Simulation summary

* CuAu-I ordered GaInAs2 [P-4m2], antisite As on the Ga sublattice, In and Ga in alternate (001) planes (the real alloy is mostly random), charge 0, atom: As with 4 As at 2.58 to 2.63 Å, part of the defect: PBEsol ΔSCF on r2SCAN geometries (remark: such values missed their lab check; one k-point can split like atoms by about 0.3 eV; less sure, as charge may have moved towards the hole) core-level As 3d binding-energy shift (relative to the perfect crystal) 0.96 eV
* CHNH2 adsorbed on Si-terminated t-MoSi2(112): rev-vdW-DF2 (remark: the surface itself rearranges) shortest bond from adsorbate C to surface Si 1.96 Å, C-H bond length within the adsorbate 1.10 Å, C-N bond length within the adsorbate 1.42 Å, N-H bond length within the adsorbate 1.02 Å
* (010) surface of fluorinated β-Ga2O3, 11.6 F atoms/nm², reaction Ga* + 3 F* + TMEDA(g) → Ga vacancy + GaF3(TMEDA)(g) (TMEDA = tetramethylethylenediamine) at a top Ga atom (originally bonded to 3 F and 2 O), simulation cell with a 1.37 nm² cross-section parallel to the surface: RPBE//r2SCAN+rVV10 (remark: not checked against measurements; the surface is metastable, as it has a lower form) overall reaction energy per atom removed 0.92 eV
* adsorbate-free Cu(111), Ge atom (bonded to 3 Cu of the surface) of reacted GeH2 (split into Ge (on Cu) and 2 × H (on Cu)), adsorbed at a surface density of 1.14 × 10¹⁴ per cm²: r2SCAN ΔSCF on r2SCAN+rVV10 geometries (remark: its lab check passed, but had no case like this; a 3p hole stands in for the 3d one; other products may be lower) core-level Ge 3d5/2 binding energy (from the Fermi level, calibrated to one measured line) 28.24 eV
* 4H-silicon carbide [P63mc], B replacing C, k configuration on the C sublattice, M(q = 0) = 1 μ_B, M(q = -1) = 0 μ_B: r2SCAN + one-dimensional multiphonon theory with HSE06 coupling (remark: from an extrapolated curve; near or past the s-wave limit, so it only shows fast capture; such values missed their lab check badly, and real capture can be far faster) direct multiphonon capture cross-section at 300 K (hole capture at charge -1) 4.3e-13 cm²
* the gas-phase reaction Al(OH)3 → Al(OH)2 + OH: a collision-limit estimate on CCSD(T)//PBE0-D3(BJ) (remark: not checked against measurements) log10 of an upper bound on the high-pressure rate constant in s⁻¹ (200 °C) -41.3, log10 of an upper bound on the high-pressure rate constant in s⁻¹ (300 °C) -31.0, log10 of an upper bound on the high-pressure rate constant in s⁻¹ (400 °C) -23.7
* tetragonal (P42/nmc) HfO2 with Er on 6.25% of the cation sites and compensating vacancies on 1.56% of the O sites, stress-free, one quasi-random Hf30Er2O63 cell: HSE06 on r2SCAN+rVV10 geometries (remark: not checked against measurements; 4f levels left out) calculated band gap (counting any defect levels) 6.07 eV
* substitutional B at the Ni site 0.3 Å below the Ni/Si-terminated NiSi(111) surface, indices refer to a cell with b < a < c: BEEF-vdW on rescaled rev-vdW-DF2 geometries (remark: the same calculation in rev-vdW-DF2 missed its lab check on pure metals) substitution energy (B taken from gaseous BH3 minus 3/2 H2, Ni returned to ferromagnetic solid Ni) 1.07 eV, segregation energy (from the like site 4.0 Å deep, negative if this site is favored) -0.59 eV
* isolated neutral V–As atom pair, lowest electronic state found, relative to the separated-atom limit: scalar-relativistic MP2 (remark: not checked against measurements) interaction energy (1.2 Å apart) 41.61 eV, interaction energy (1.3 Å apart) 25.88 eV, interaction energy (1.4 Å apart) 15.96 eV, interaction energy (1.5 Å apart) 9.178 eV, interaction energy (1.6 Å apart) 4.567 eV, interaction energy (1.8 Å apart) 0.133 eV
* TaN (tantalum nitride) [Fm-3m], randomly placed Si atoms on Ta sites, concentration 6% on the tantalum sublattice, 2.9 per 100 sites overall: PBEsol (remark: the perfect host distorts too) density of states at the Fermi level 0.30 states/(eV atom)
* intermediate INT1 of aqueous-phase Si–N bond scission by OH⁻ in the Si3N4 model cluster Si(NHSiH3)2(NH2)-NH2, 3 further explicit waters, etchant at 1 mol/L, associative path; at this point: adduct: B3LYP-D4/C-PCM Si-N distance (bond to the leaving group) 1.791 Å, Si-O distance (new bond) 1.825 Å, angle between the new bond and the bond to the leaving group 89 degrees
* isolated neutral Ag–Tl atom pair, lowest unrestricted SCF solution located: scalar-relativistic LDA (remark: unlike r2SCAN's) net number of unpaired spins (1.6 Å apart) 0.00
* a-InGaZnO4 (cooling rate 270 K/ps), Ga atom (bonded to 4 O; 3.92 Å from the defect) at an O vacancy (charge 0; the missing O was bonded to 2 In and 1 Ga; nearest metals Ga at 1.1 Å, In at 2.0 Å, In at 3.0 Å, Zn at 3.2 Å and In at 3.6 Å): r2SCAN (remark: such values missed their lab check; a learned potential made the glass; includes a lasting rearrangement of the glass; the sign means little, as η is near 1) quadrupole coupling C_Q of ⁷¹Ga 17.6 MHz, field-gradient asymmetry η 0.93
* H-transfer step from adsorbed NH2NH to the Mo(111) surface, NH2NH* → NH2N* + H*: harmonic transition-state theory on optB88-vdW//rev-vdW-DF2 (remark: the same calculation in rev-vdW-DF2 missed its lab check on barriers) log10 of the forward rate constant in s⁻¹ (200 °C) 2.4, log10 of the forward rate constant in s⁻¹ (300 °C) 4.3, log10 of the forward rate constant in s⁻¹ (400 °C) 5.6, log10 of the backward rate constant in s⁻¹ (300 °C, per site at unit coverages) 0.7
* amorphous Si3N4 surface with 4.3 NH2 nm⁻² and 4.3 NH nm⁻², reaction N-H* + HfCl4 → N-HfCl3* + HCl at a full inhibitor layer of benzoic acid (bound by PhCOOH + NH2* → C7H5O2* + NH3; 4.3 per nm²), less one molecule per cell,, at a gas pressure of 10 Pa, in a 1.16 nm² simulation cell: transition-state theory on rev-vdW-DF2//r2SCAN+rVV10 (remark: not checked against measurements; its edge-sharing tetrahedra may be unusually reactive; one patch of a glass that a learned potential made; the slab has a lower form; with estimated vibrations) log10 of the net rate per site in s⁻¹, ignoring competing reactions (150 °C) -16.3, log10 of the net rate per site in s⁻¹, ignoring competing reactions (250 °C) -13.6, log10 of the net rate per site in s⁻¹, ignoring competing reactions (350 °C) -11.7
* Pt8Ti [I4/mmm]: r2SCAN+SOC + Boltzmann transport (remark: the same calculation in r2SCAN missed its lab check) phonon-limited resistivity at 295 K (along a) 19.8 μΩ cm, phonon-limited resistivity at 295 K (along c) 16.0 μΩ cm, phonon-limited resistivity at 295 K (averaged over directions) 18.3 μΩ cm
* am-Al2O3 with 7.2 F per nm² of surface, reaction Al(CO)* + 3 F* → Al vacancy + AlF3(CO)(g) at a top Al atom (originally bonded to 2 O and 2 F), simulation cell with a 1.11 nm² cross-section parallel to the surface: ωB97M-V//r2SCAN+rVV10 (remark: not checked against measurements; a state may be metastable; one patch of a glass that a learned potential made; the surface is metastable, as it has a lower form) desorption energy of the etch product 2.83 eV
* rutile TiO2/GeO2 (100) superlattice, 3/3 periodicity in cation planes, lattice fixed at its zero-stress parameters, space group P2/m, directions as in ideal rutile, single domain at T = 0 K: r2SCAN+rVV10 with PBEsol's Born charges and ε∞ (remark: this method missed its lab check; undoped rutile TiO2 comes out much too soft) permittivity between fields of ±1 MV/cm (normal to the layers) 26.3, polarization induced by 1 MV/cm (normal to the layers) 2.24 μC/cm², energy density stored at 1 MV/cm (normal to the layers) 1.12 J/cm³
* a vacancy of O at the 180° domain wall on (100) in polar orthorhombic (Pca21) Hf0.5Zr0.5O2, with the tetragonal pattern kept and the polar layers in register, cations ordered in planes that alternate along c, charge +2, defect at (0.25, 0.25, 0.25) of the non-polar parent's cell, 4-fold O site, one defect per 51 Å² of wall: PBEsol on r2SCAN+rVV10 geometries (remark: not checked against measurements; the periodic cell distorts the wall's potential step; the wall slides freely from some places; the fixed cell favours places midway through a step; uncorrected for its images' field, which can attract the wall) binding energy to the wall (positive if they attract) 0.480 eV
* a shorted capacitor of tetragonal (P4mm) BaTiO3 (001) between Pt(001) electrodes, 17 cation planes thick, ending in TiO2, at -2% biaxial strain, fcc Pt strained to fit the film, abrupt single-domain model: TASK on r2SCAN+rVV10 geometries (remark: the same calculation in r2SCAN+rVV10 missed its lab check; sensitive to the k-mesh; carriers spilled into the film in r2SCAN+rVV10, so barriers and fields reflect a pinned band edge, not the interface; includes any change in the interface's bonding) change in the electron barrier on polarization switching (pointing away from the electrode minus toward it) 0.92 eV
* e + IrCl2(OH) → Cl + IrCl(OH)+ + 2e (dissociative ionization, gas phase): r2SCAN-D4//ωB97X-D3(BJ) (remark: not checked against measurements; includes a large, rough spin-orbit shift; a ground state's spin is unsure) thermochemical threshold energy at 0 K 12.07 eV
* adsorbate-free Ru(0001), O atom (in CO; bonded to C; one of 2 alike) of reacted Cr(CO)6 (split into C4CrO4 (on Ru) and 2 × CO (on Ru)), adsorbed at a surface density of 0.99 × 10¹⁴ per cm²: r2SCAN ΔSCF on r2SCAN+rVV10 geometries (remark: its lab check passed, but had no case like this; other products may be lower) core-level O 1s binding energy (from the Fermi level, calibrated to one measured line) 530.26 eV
* CsCl-type ruthenium monosilicide: r2SCAN + Boltzmann transport with electron-phonon scattering (remark: this method missed its lab check on Hall coefficients for a constant mean free path) ordinary weak-field Hall coefficient at 295 K (negative if electron-like) 3.77 ×10⁻¹⁰ m³/C, phonon-limited Hall mobility at 295 K 88 cm²/(V s)
* gas-phase dissociative ionization e⁻ + BMe2(NH2) → BMe2 + NH2⁺ + 2 e⁻: ωB97M-V//ωB97X-D3(BJ) (remark: not checked against measurements) thermochemical threshold energy at 0 K 16.98 eV
* Pd4Nb5As4 [I4/m], r2SCAN-relaxed structure: r2SCAN + Boltzmann transport with a constant mean free path (remark: not checked against measurements) transverse orbital magnetoresistance Δρ/ρ (averaged over three axes, with field times mean free path at 100 T nm) 2.2 %, transverse orbital magnetoresistance Δρ/ρ (averaged over three axes, with field times mean free path at 1000 T nm) 63 %, longitudinal orbital magnetoresistance Δρ/ρ (averaged over three axes, with field times mean free path at 100 T nm) 0.86 %, longitudinal orbital magnetoresistance Δρ/ρ (averaged over three axes, with field times mean free path at 1000 T nm) 20 %
* an isolated pair of neutral H and Y atoms, lowest electronic state found, spin-unrestricted: scalar-relativistic r2SCAN net number of unpaired spins (1.4 Å apart) 0.00, net number of unpaired spins (1.5 Å apart) 0.00
* a-InGaZnO (In:Ga:Zn = 10:1:1), In atom (bonded to 4 O; to 5 O without the defect; 2.58 Å from the defect) at an O vacancy (charge +2; the missing O was bonded to 3 In; nearest metals In at 2.4 Å, In at 2.6 Å, In at 2.9 Å, In at 2.9 Å and Zn at 3.2 Å): r2SCAN (remark: not checked against measurements; a learned potential made the glass; without the cell's charged background, about 0.2 eV higher per unit of positive charge; with the core hole its sign may differ) initial-state In 1s binding-energy shift (relative to its element's mean in the defect-free film) 0.37 eV, initial-state In 1s binding-energy shift (relative to the same atom without the defect) 0.23 eV
* hydroxylated monoclinic ZrO2(-111), with 4.5 bridging OH per nm², reaction AcOH → OAc* + H* (by O-H scission; AcOH = acetic acid), 1.33 nm² cell: HSE06-D3(BJ)//r2SCAN+rVV10 (remark: not checked against measurements) reaction energy (from the separated reactants to the adsorbed products) -1.54 eV
* monoclinic P21/c Hf0.5Zr0.5O2 with 6.25% cation-site Ca doping and 3.12% of O sites vacant for charge compensation, εxx = εyy = +2% referred to the polar phase's (001) plane, this phase's own lowest-energy orientation, one SQS realization, Hf15Zr15Ca2O62: HSE06 on r2SCAN+rVV10 geometries (remark: not checked against measurements) calculated band gap (counting any defect levels) 5.31 eV
* aqueous-phase acidic hydrolysis of the silicon–nitrogen bond by H3O⁺ in silicon nitride modeled as the Si(NH2)2(OH)-NH2 cluster, 3 extra explicit H2O, [etchant] = 1 M, associative pathway: r2SCAN-D4/SMD//B3LYP-D4 (remark: this method missed its lab check) Gibbs energy of the reactant complex relative to the separated reactants (25 °C) -26.6 kJ/mol, Gibbs energy of the first transition state relative to the separated reactants (Si-O forms, 25 °C) -5.7 kJ/mol, Gibbs energy of the second transition state relative to the separated reactants (3 H transfers, 25 °C) -20.5 kJ/mol, Gibbs energy of the second intermediate relative to the separated reactants (adduct, 25 °C) -90.3 kJ/mol, Gibbs energy of the third transition state relative to the separated reactants (Si-N breaks, 25 °C) -56.1 kJ/mol, Gibbs energy of the product complex relative to the separated reactants (25 °C) -135.7 kJ/mol
* gas-phase reaction ZrMe(NMe2)3 → Zr(NMe2)3 + Me: CCSD(T)//PBE0-D3(BJ) (remark: not checked against measurements) bond dissociation enthalpy at 298 K 305.8 kJ/mol
* Si(100)-(2×1):H,OH with one of each on every dimer and all OH along the same edge of the row, C atom (in a molecule with no bond to the surface; bonded to 2 H, O and C) of intact adsorbed EtOH, adsorbed at a surface density of 0.85 × 10¹⁴ per cm²: r2SCAN ΔSCF on r2SCAN+rVV10 geometries core-level C 1s binding energy (from the vacuum level of the adsorbate-free surface, calibrated to one measured line) 290.87 eV